PBEsol gives a (100)-oriented surface of HfNiAs2 (#129) (7.6 Å film) an E_vac − EF of 4.53 eV.
optB88-vdW gives the (110) surface of IrRhZnAl (F-43m) (4.2 Å film) an E_vac − EF of 5.05 eV.
MS-B86bl gives a two-dimensional crystal of NbTiSe (#129) (2 layers) an E_vac − EF of 4.14 eV.
PBEsol gives a (101)-oriented surface of ZnCoSrP (#129) (3.5 Å film) an E_vac − EF of 4.16 eV.
r²SCAN gives a (110) film of W2PtPd3 (about 9 Å thick (on the ordered crystal's own axes), with Ag for the outermost Pd) an E_vac − EF of 4.96 eV.
optPBE-vdW predicts that the (100) surface of Ti4Ta4W3 (C2/m) (14.4 Å film) has an E_vac − EF of 3.70 eV.
PBEsol gives a (11-20)-oriented surface of SrAs (#187) (14.4 Å film) an E_vac − EF of 2.58 eV.
WC predicts that the (10-11) surface of Ba3Sr2In4 (P-3m1) (13.8 Å film) has an E_vac − EF of 1.22 eV.
PBEsol gives a (001)-oriented surface of Al5Pd6 (#71) (19.3 Å film) an E_vac − EF of 4.79 eV.
HISS gives the (11-20) surface of MgSc2Pd4Sn (R-3m) (4.6 Å film) an E_vac − EF of 3.76 eV.
optB88-vdW gives a (001)-oriented surface of Pd8NbTi2 (#12) (6.0 Å film) an E_vac − EF of 4.11 eV.
PBEsol gives a (10-10) slab of NiCo5Fe6 (about 10 Å thick ({211} on the underlying cubic axes), with Mo for the outermost Fe) (remark: doubtful: the cells may differ in a second way, such as a distortion that only some of them made, so their differences needn't come from the stated change) an E_vac − EF of 4.32 eV.
HSE06 predicts that a (110)-oriented surface of Ag4Au5Ge (#123) (8.2 Å film) has an E_vac − EF of 4.50 eV.
HSE06 predicts that the (110) surface of MgRhCuSn (F-43m) (6.7 Å film) has an E_vac − EF of 4.33 eV.
LDA gives a two-dimensional crystal of ReW2S5Se (#8) (1 layer) (remark: doubtful) an E_vac − EF of 4.55 eV.
vdW-DF2 predicts that a (110) slab of PdIrNb2 (about 8 Å thick, with Ta for the outermost Nb) has an E_vac − EF of 4.08 eV.